{"formula": "reaction MoF6* + H* → MoF5* + HF* on Si-terminated tetragonal MoSi2(112) precovered with 7.3 H per nm²", "case": "supercell area of 1.24 nm²", "xc": "optB88-vdW//rev-vdW-DF2", "remark": "the same calculation in rev-vdW-DF2 missed its lab check on clean surfaces' barriers; a lower path, on which other bonds change too, may exist; the clean surface's value is doubtful; it binds differently on the clean surface", "TS energy shift, covered minus clean surface, gas-referenced [eV]": 1.11}